Calculated properties

PBEsol predicts that the (10-10) surface of TaW2N3 (space group P-62c) (13.0 Å film) has a DOS within ~0.2 eV of EF of 0.515 states/eV per atom.
r2SCAN predicts that the (001) surface of PdAs2 (space group Pa-3) (12.0 Å film) has a surface energy per unit area of 0.87 J m-2.
Experiment gives SnSe2 (P-3m1) a band gap of 1.02 eV. HSE06@PBE predicts that tin diselenide (SnSe2) (space group #122) has a theoretical band-gap energy of 1.82 eV.
PBEsol predicts that Cd2ZnCuGe2O8 (space group #6) has an effective mass of electrons of 3.22 m₀.
PBE predicts that the (010) surface plane of NbWMo (space group #42) (film thickness 11.4 Å) has a DOS within ~0.2 eV of EF of 0.829 states/eV per atom.
r2SCAN gives the (110) surface plane of zinc blende tin carbide (hydrogen-terminated film, 9.0 Å thick) an ionization energy of 4.68 eV.
r2SCAN predicts that V_In^0 (site 1 of 6) in In6GaAs7 (space group #1) (28-atom simulation cell, with respect to the elemental phases) (remark: doubtful: it includes the strain energy of another functional's geometry) has a formation energy of 3.80 eV.
PBE gives the (100) surface of VCoAg (space group Imm2) (4.5 Å film) (remark: doubtful) a DOS within ~0.2 eV of EF of 1.283 states/eV per atom.
PBEsol gives the (110) surface plane of zinc blende scandium nitride (film thickness 5.1 Å) a surface energy per unit area of 1.69 J m-2.
r2SCAN gives a neutral Ge-on-Se antisite in GeSb2Se2Te2 (space group R-3m) (28-atom cell, from the pure elements) (remark: doubtful: the cells may differ in a second way, such as a distortion that only some of them made, so their differences needn't come from the stated change) a formation energy of 0.86 eV.
LDA predicts that Mg2ZnO3 (space group #11) has a theoretical band-gap energy of 3.32 eV.
WC gives the (0001) surface plane of Sc3Cd (space group #194) (film thickness 13.0 Å) a DOS within ~0.2 eV of EF of 1.739 states/eV per atom.
rVV10 gives ScGe2SbS5 (space group P3m1) a formation energy of -0.83 eV atom⁻¹.
In the lab, Cu (fcc, Fm-3m) shows a mean surface energy of 1.7 J/m². EAM (force field) predicts that the (0001) surface plane of hcp copper (film thickness 12.5 Å) has a surface energy per unit area of 1.22 J m-2.
LDA+U predicts that a neutral V vacancy (8-fold site) in TaNbV2O10 (space group Pm) (28-atom cell) (remark: doubtful: the moment doesn't fit the electron count, so bands are partly filled on this k-mesh) has a net spin magnetic moment per cell of 1.863 Bohr magnetons and a highest spin moment of any atom of 0.552 Bohr magnetons.
HSE06@PBE gives Ga5BP6 (space group #156) a theoretical widest DOS gap near the Fermi level EF of 1.292 eV and a theoretical energy gap between occupied and unoccupied states of 1.292 eV.